DFT results

When Co2PuBr8 [C2/m] is calculated with HSE06, the computed E_gap is 1.13 eV.
We ran r2SCAN on Sc4Rh5In [#123] and found that its width of the hyperbolic region is 0.00 eV and its mean imaginary dielectric constant ε₂ due to interband transitions at wavelengths of 800 to 2500 nm is 50.
When RbAuI3 [C2/m] is calculated with r²SCAN+rVV10, the shear elastic modulus is 5.3 GPa, the elastic modulus (E) is 14.3 GPa, the negative ratio of transverse to axial strain is 0.34, the mass density is 5.54 g cm⁻³, the bulk modulus B is 14.9 GPa and the universal anisotropy factor AU is 2.7.
We ran r2SCAN on RhPd6Pt [#123] and found that its electronic density of states at the Fermi level N(EF) is 1.24 per eV per atom.
We ran r2SCAN on BaRhF5 [#19] and found that its computed E_gap is 2.20 eV.
We ran r2SCAN on Co2Se3 [R-3c] and found that its N_3d(EF) of Co in states/(eV·Co atom) is 0.33 and its N_4p(EF) of Se in states/(eV·Se atom) is 0.099.
When CrNb2O6 [C2/c] is calculated with r²SCAN+U, the band-gap shift per unit pressure is 4.4 meV/GPa, the computed band-gap deformation potential dE_g/d ln V is -0.48 eV, the computed slope of the minimum direct gap vs. ln(V/V0) is -0.42 eV, the slope of ln(magnetic moment) vs. ln(volume) is 0.08 and the bulk modulus B is 108 GPa.
We ran r2SCAN on RbK3F4 [#65] and found that its conduction-band effective mass is 0.53 m₀.
When NbSI [#216] is calculated with r²SCAN+rVV10, the principal EFG component Vzz at the Nb site is 3.36 ×10²¹ V/m², the electric field gradient asymmetry η at the niobium nucleus is 0.50, the abs(CQ) for Nb is 26.0 MHz, the max. NQR freq. (Nb) is 4.25 MHz, the principal EFG component Vzz at the S site is -1.88 ×10²¹ V/m² and the electric field gradient asymmetry η at the sulfur nucleus is 0.44.
We ran r2SCAN on K2CrTe3O12 [#12] and found that its conduction-band effective mass is 1.70 m₀.
When CdZnTeSe [#156] is calculated with r²SCAN+rVV10, the conduction-band effective mass is 0.11 m₀.
We ran r²SCAN+U on KPuCl5 [#15] and found that its computed E_gap is 1.43 eV.
We ran r2SCAN on Hf2Mn2Ga [P4/mbm] and found that its 4p-projected electron count per Ga site in the occupied bands is 2.6 and its centre of gravity of the occupied Ga 4p states with respect to the Fermi energy is -2.86 eV.
When LaFeCuSi2 [#119] is calculated with r2SCAN, the 5d-projected electron count per La site in the occupied bands is 2.4, the centre of gravity of the occupied La 5d states with respect to the Fermi energy is -2.72 eV, the 4f-projected electron count per La site in the occupied bands is 0.2, the centre of gravity of the occupied La 4f states with respect to the Fermi energy is -2.07 eV, the 3d-projected electron count per Fe site in the occupied bands is 6.8 and the centre of gravity of the occupied Fe 3d states with respect to the Fermi energy is -2.39 eV.
We ran r2SCAN on SrAg2GaAl [#44] and found that its second-order elastic constant C11 is 103 GPa, its second-order elastic constant C12 is 23.9 GPa, its second-order elastic constant C13 is 58.0 GPa, its second-order elastic constant C22 is 104 GPa, its second-order elastic constant C23 is 52.9 GPa and its second-order elastic constant C33 is 86.4 GPa.
When Rb4MnS4 [#137] is calculated with r²SCAN+rVV10, the principal EFG component Vzz at the Rb site is 3.63 ×10²¹ V/m², the electric field gradient asymmetry η at the rubidium nucleus is 0.52, the abs(CQ) for Rb is 11.7 MHz, the max. NQR freq. (Rb) is 6.11 MHz, the principal EFG component Vzz at the Mn site is -6.28 ×10²¹ V/m² and the electric field gradient asymmetry η at the manganese nucleus is 0.76.
We ran r2SCAN on BaIrZn2In [#123] and found that its abs. cross section per particle volume (small sphere in water, 400–700 nm) is 10 μm²/μm³ and its abs. cross section per particle volume (small sphere in water, 700–1350 nm) is 4.4 μm²/μm³.
We ran r2SCAN on LaSc2Ga2 [#139] and found that its formation energy is -0.57 eV per atom.
When CuPdO3 [#2] is calculated with r²SCAN+U, the formation energy is -0.63 eV per atom.
We ran r2SCAN on EuGe [#63] and found that its ⟨q_Bader⟩(Eu) is 1.20 e and its ⟨q_Bader⟩(Ge) is -1.20 e.
When Y3CoNi3 [#12] is calculated with r2SCAN, the N_4d(EF) of Y in states/(eV·Y atom) is 0.58, the N_3d(EF) of Co in states/(eV·Co atom) is 0.79 and the N_3d(EF) of Ni in states/(eV·Ni atom) is 0.37.
We ran r2SCAN on CaAg2Zn3 [P6/mmm] and found that its K0 is 76 GPa.
We ran r2SCAN on V9S8 [P1] and found that its m* of holes at 24° from the c-axis is 1.4 m₀, its hole effective mass at 27° from the normal to the bc plane is 2.9 m₀ and its hole effective mass at 3° from the normal to the ac plane is 26 m₀.
We ran r2SCAN on LaPd4In6 [#121] and found that its 5d-projected electron count per La site in the occupied bands is 2.1, its centre of gravity of the occupied La 5d states with respect to the Fermi energy is -2.23 eV, its 4f-projected electron count per La site in the occupied bands is 0.2, its centre of gravity of the occupied La 4f states with respect to the Fermi energy is -1.49 eV, its 4d-projected electron count per Pd site in the occupied bands is 9.3 and its centre of gravity of the occupied Pd 4d states with respect to the Fermi energy is -3.27 eV.
When Y2RuIrGa [#44] is calculated with r2SCAN, the unscreened Drude plasma energy is 3.66 eV, the lowest principal unscreened plasma frequency is 2.95 eV, the lowest volume plasmon energy Ep is 12.78 eV, the absorptance averaged over the solar spectrum in the opaque limit is 45 %, the visible light transmission (VLT) through a 10 nm film is 31 % and the width of the hyperbolic region is 0.00 eV.
We ran r2SCAN on SrMgAg4Zn2 [R-3m] and found that its width of the hyperbolic region is 0.00 eV and its mean imaginary dielectric constant ε₂ due to interband transitions at wavelengths of 800 to 2500 nm is 25.
When Y6Ni2Zn [#71] is calculated with r2SCAN, the ⟨q_Bader⟩(Y) is 1.05 e, the ⟨q_Bader⟩(Ni) is -2.02 e and the ⟨q_Bader⟩(Zn) is -2.27 e.
When K2C6O4Br2·2H2O [#14] is calculated with r²SCAN+rVV10 shifted to the HSE06 gap, the computed absorption threshold measured from the band-gap energy is 0.02 eV, the E_onset (direct absorption, α = 10/μm) is 3.02 eV, the α_dir(589 nm) is 0.00 per μm and the ideal solar cell efficiency η (thickness L = 0.5 μm, direct absorption) is 13.7 %.
When RbNaTeF6 [#149] is calculated with r2SCAN, the m*_DOS (electrons) is 1.5 m₀, the CB effective density of states at 300 K is 4.5e+19 cm⁻³, the energy offset of the second conduction band from the first is 0.90 eV, the effective mass (holes) is 15 m₀, the DOS effective mass m*_DOS (holes) is 17 m₀ and the NV (300 K) is 1.8e+21 cm⁻³.
When ErCo3Ga2 [#191] is calculated with r2SCAN, the total magnetic moment μ_tot excluding 4f electrons is 0.00 μB per formula unit.
When KNa2AsS4 [I-42m] is calculated with r²SCAN+rVV10 shifted to the HSE06 gap, the ordinary-ray index of refraction at a wavelength of 589 nm is 2.06 and the refractive index nc at 589 nm is 2.02.
When Pd3Te4 [#12] is calculated with r2SCAN, the L* value is 87, the CIELAB a* is -1, the CIELAB b* (+ yellow, − blue) is 7 and the chroma C* is 7.